Calculated properties

With ωB97X-D3(BJ), we obtain for the post-reactive complex for ReF6 + AlCl3 → ReClF5 + AlCl2F (ligand exchange, gas phase) (multiplicity = 2) a S_rel (298 K, 1 bar, separated reactants as zero) of -147.5 J/(mol K), an internuclear distance R(F–Al) of the additional bond between the two reactant fragments of 1.91 Å, a MBO of the extra F–Al bond between the two reactants of 0.42, a Hirshfeld group charge Q of the atoms originating from the first reactant of -0.02 e and a Nα − Nβ on the first reactant fragment of 0.87.
With rev-vdW-DF2, we obtain for transfer of C2H4 from adsorbed Ir(C2H4) to the Ir(100) surface, leaving an Ir adatom (remark: this method missed its lab check; an earlier saddle may be higher) an Ea from the adsorbed reactant of 0.69 eV.
With optB86b-vdW on r²SCAN geometries, we obtain for a substitutional Ag impurity at the O site in Ir1 O2 (space group P4_2/mnm) (element-rich limits at μi = μi(pure element) or where a vacancy formation energy reaches zero, other compounds neglected) (remark: not checked against measurements) an Ag impurity formation energy in the Ir-rich limit, referenced to bulk Ag of 5.35 eV and an Ag impurity formation energy in the O-rich limit, referenced to bulk Ag of 6.77 eV.
Calculations on the reaction Al-N + H2 → Al-H + H-N of one molecule with one Al-N bond in amorphous-phase Al3O3N (for cleavage of one typical Al–N bond of length 1.97 Å, Al center bound to 3 O and 2 N, departing N bound to 4 Al, angles at N of 88°, 98° and 124° to the bond) with PBE0-D3(BJ) on r²SCAN+rVV10 geometries (remark: a learned potential made the glass) yield a calculated Eg(Γ) before the molecule arrives of 5.61 eV, a calculated Γ-point electronic gap of the cell in the initial state (molecule in place, not yet reacted) of 5.62 eV, a calculated Eg(Γ) at the transition state of 4.78 eV and a calculated Eg(Γ) of the product cell of 5.43 eV.
With r²SCAN+rVV10, we obtain for the etch step (*N)2ZrF2 + HF(g) → (*N)ZrF3 + *NH (HF breaking the Zr-N back bond; once the site has reacted with 1 HF; Zr in place of the reacting Si atom; the site also has a dative bond to *NH; the site also has a dative bond to *NH2) on β-Si3N4(0001) surface with 6.0 NH2 groups and 6.0 NH groups per nm² (in-plane cell area of 1.50 nm²) a length of the newly formed Zr–F bond in the product of 1.98 Å and a length of the newly formed N–H bond in the product of 1.02 Å.
Calculations on an O atom (in a molecule with no bond to the surface; bonded to C and Hf; accepting an H bond from O) of intact adsorbed Hf(MeCp)2Me(OMe) on hydroxylated α-Al2O3 (0001) facet with bridge-bonded OH at a surface concentration of 15.3/nm² (adsorbed at a surface density of 0.73 × 10¹⁴ per cm²) with PBEsol ΔSCF on r²SCAN+rVV10 geometries (remark: its lab check passed, but had no case like this) yield an EB(O 1s) (adsorbate-free surface E_vac = 0, calibrated to one experimental line) of 535.72 eV and an O 1s CLS relative to the substrate component of 1.38 eV.
Calculations on the Ge–vacancy complex (Ge(Si)–V(Si)) in 4H-SiC (space group P6_3mc) (on two quasi-cubic Si lattice sites, total spin moment 2 μB in the -2 charge state and 1 μB in the -3 charge state) with DD-r²SCAN + one-dimensional multiphonon theory with HSE06 coupling (remark: the spin is unsure; the pair isn't bound at some charges; the carrier changes its orbital on the way; from an extrapolated curve; such values missed their lab check badly, and real capture can be far faster) yield a direct MPE electron capture cross section at 300 K (initial charge -2) of 4.9e-21 cm².
Calculations on a Ga atom (bonded to 4 O; 3.08 Å from the defect) at interstitial H (charge -1; as H on metal; nearest metals Ga at 1.6 Å, Ga at 2.7 Å, Zn at 3.0 Å, Zn at 3.0 Å and Ga at 3.1 Å) in amorphous oxide of Ga and Zn in the atomic ratio 2:1 with r2SCAN meta-GGA (remark: not checked against measurements; a learned potential made the glass; usually not the lowest form at this charge; without the cell's charged background, about 0.2 eV higher per unit of positive charge; with the core hole its sign may differ) yield a Ga 1s XPS binding energy shift (initial-state approximation) referenced to the mean of all Ga sites in the defect-free film of -0.06 eV and an initial-state Ga 1s core-level binding energy shift relative to the same atom in the defect-free structure of -0.01 eV.
Calculations on the aqueous oxidation of the Ge-Si bond of Ge(SiH3)(OH)2-SiH3 (a cluster model of SiGe) by H2O2 (no further explicit waters, etchant at 1 mol/L, multistep oxidation) with r²SCAN-D4/SMD//B3LYP-D4 (remark: this method missed its lab check; ωB97M-V's barriers for Ge and SiGe are far above those from measured etch rates) yield an activation free energy at 25 °C (largest rise from the reactants or any earlier minimum) of 102.2 kJ mol⁻¹ and a decadic logarithm of the Eyring–Polanyi rate per bond in s⁻¹ at 25 °C with etchant at 1 mol dm⁻³ of -5.1.
With r²SCAN+rVV10, we obtain for a 2-atom Co nanocluster on the Si(100)-(2×1) surface whose dimer atoms are each terminated by one Cl (lowest-energy structure found, surface reactions included) (remark: this method missed its lab check; an atom lies within the surface; the lowest form lies wholly beneath the top layer; it reacts with the surface, and a lower structure may well be missing) a −E_form per atom of the adsorbed cluster, relative to isolated adatoms (positive = stable) of 0.30 eV and an average energy per atom needed to remove all atoms of the cluster from the surface to vacuum as free atoms of 3.78 eV.
With rev-vdW-DF2, we obtain for an ordered monolayer of the thiol C8H18S (R-SH → RS* + H*, R = octyl, H* on a surface anion) on unfunctionalized RuO2(110) (Γ = 2.55 molecules nm⁻², 1/cell) (remark: this kind of calculation missed its lab check; r2SCAN+rVV10's magnetism here may be an artefact; such tilts were far too large; without spin, though the layer may be magnetic) a chain tilt angle from the surface normal of 64 °.
With rev-vdW-DF2, we obtain for cyclo-CH2CH2CH2CHCHCH/RuAl(110) (Al/Ru termination) a net atoms-in-molecules (AIM) charge of the adsorbate of -0.41 e, a change in work function due to adsorption of one adsorbate per 1.01 nm² of -0.79 eV and an upper end of the adsorbate's harmonic vibrational spectrum of 3014 cm^-1.